Computed values

glassy InGaZnO4, O atom (bonded to 2 Ga and 2 Zn; 3.02 Å from the defect) at an O vacancy (charge +2; the missing O was bonded to 1 In, 2 Ga and 1 Zn; nearest metals In at 2.3 Å, Zn at 2.3 Å, Ga at 2.4 Å, Ga at 2.7 Å and Ga at 2.9 Å) | HSE06 on r2SCAN geometries (remark: such values missed their lab check; a learned potential made the glass; includes a lasting rearrangement of the glass) | nuclear quadrupole coupling constant C_Q of ¹⁷O: -2.27 MHz
amorphous In-Ga-Zn-O (In:Ga:Zn = 3:2:1), O atom (bonded to 3 In; 3.07 Å from the defect) at interstitial H (charge -1; as a hydroxyl; nearest metals Ga at 2.4 Å, In at 2.8 Å, In at 2.9 Å, In at 3.1 Å and Ga at 3.1 Å) | HSE06 on r2SCAN geometries (remark: such values missed their lab check; a learned potential made the glass; metals trap two of the electrons, and in HSE06 such forms are almost never as stable as charge +1; includes a lasting rearrangement of the glass) | nuclear quadrupole coupling constant C_Q of ¹⁷O: 6.21 MHz